r²SCAN+U run on trigonal MnRu2O6 (P-31m) finished: density ρ = 6.06 g/cm3, energy relative to competing phases = 60 meV per atom, DOS at the Fermi level = 0.05 per eV per atom
r2SCAN run on monoclinic AuTaO4 (C2/c) finished: magnetization M = 0.00 Bohr magnetons per atom
r2SCAN run on LiBC7 (Pnma) finished: density ρ = 2.03 g/cm3, cohesive energy of the solid = 6.86 eV atom⁻¹
r2SCAN run on tetragonal Y2Cu5Bi (P4/mmm) finished: magnetization M = 0.00 Bohr magnetons per atom
r²SCAN+U run on Mn2FeRuO6 (R3) finished: heat of formation = -1.72 eV atom⁻¹
r2SCAN run on Fe3Ga2 (R-3m) finished: maximum local moment m_max = 2.42 μ_B, net magnetization = 1.11 T, absolute spin polarisation at the Fermi level = 35 %, ferromagnetic stabilization energy relative to the lowest competing magnetic order = 13 meV per magnetic atom
r2SCAN run on orthorhombic MnFeB (Ima2) finished: maximum local moment m_max = 2.57 μ_B, net magnetization = 1.99 T, absolute spin polarisation at the Fermi level = 6 %, ferromagnetic stabilization energy relative to the lowest competing magnetic order = 86 meV per magnetic atom
r²SCAN+rVV10 run on monoclinic Pb3S (C2/m) finished: magnetization M = 0.00 Bohr magnetons per atom